Simulation summary

Calculations on a surface Ti atom (bonded to 5 N, and to O of the adsorbate; 0.1 Å below the adsorbate-free surface's top heavy atom) beside intact adsorbed H2O on bare TiN(100) (coverage 0.86 per nm²) with r2SCAN+rVV10 yield a shortest bond length Ti-N of 2.05 Å, a longest bond length Ti-N of 2.14 Å and a bond length Ti-O (to the adsorbate) of 2.29 Å.